Within ωB97X-D3(BJ), gaseous Htfac (name: trifluoroacetylacetone (enol)) is found to have a Hirshfeld charge on the O atom not bonded to H of -0.23 e.